formula  space group  system  method  remark  result  measured
W3Cu2Al4  No. 21  -  EAM (force field)  without LO-TO splitting  top zone-centre optical mode 316 1/cm  -
Ti2HfCN2  No. 139  -  PBE  doubtful: it includes the strain energy of another functional's geometry  formation energy per atom -1.4 eV per atom  -
MnPtNi6  No. 123  under uniaxial strain of -1% in the [110] direction  PBEsol  -  unit-cell edge length a 3.536 angstrom; length of lattice vector c 7.161 angstrom; mass density 11.17 g cm⁻³; mean NN distance 2.480 angstrom; shortest Ni–neighbor distance in the first coordination shell 2.478 angstrom; longest Ni bond length in the first coordination shell 2.555 angstrom  -
AgGaSeTe  No. 156  -  PBEsol  -  formation energy per atom -0.2 eV per atom  -
cubic InAs  No. 216  +2% strain along the [111] axis, no transverse cell relaxation  PET-MAD-S 1.6+D3(BJ) (machine-learned potential)  -  lowest zone-center optical phonon frequency (negative if imaginary) 203.6 1/cm  -
Sn4Hf3GeN8  No. 6  -0.5% equibiaxial strain in (100)  PBE  -  electron effective mass 0.43 m₀  -
Ba2BeO3  No. 64  -  PBEsol  -  mass density 6.036 g cm⁻³; mean NN distance 2.019 angstrom; unit-cell edge length a 5.455 angstrom; unit cell dimension b 11.15 angstrom; length of lattice vector c 12.00 angstrom; average nearest-neighbor distance at the 4-coordinate Be site 1.699 angstrom  -
InGa2N2Sb  No. 119  -  PET-OMat-S (machine-learned potential)  -  bulk modulus B 82 GPa  -
4H-SiC  -  biaxially strained by -2.4% in the (0001) plane, cell otherwise fixed  GW (G0W0@PBE)  -  computed direct band gap 4.215 eV  unstrained SiC (cubic, F-43m): smallest direct gap = 6.0 eV (300 K)
α-Ga4GeO8  C2/m  -  PBE+D3(BJ)  -  formation energy per atom -1.8 eV per atom  -
CaMgSi2O6 diopside  -  under uniaxial strain of +1.5% in the [010] direction  PBE0@PBE  -  computed direct band gap 7.476 eV  -
Pb3ZrTi2O9  No. 8  -  PBEsol  without LO-TO splitting  top zone-centre optical mode 799 1/cm  -
YInSnMoS8  No. 119  -  PET-MAD-S 1.6 (machine-learned potential)  -  cell volume per atom 25 Å^3/atom  -
Mn2NiO3  No. 164  -  PBE  -  cell volume per atom 10 Å^3/atom  -
Na2Mn2Ga2O7  No. 164  -  PBE+U  -  maximum spin magnetic moment on a single atom 3.940 μ_B  -
Zr3Hf2S10  No. 139  at 1.5 GPa  PBE  -  unit-cell edge length a 4.394 angstrom; length of lattice vector c 31.09 angstrom; mass density 5.263 g cm⁻³; mean NN distance 2.686 angstrom; average nearest-neighbor distance at the 4-coordinate S site 2.691 angstrom  -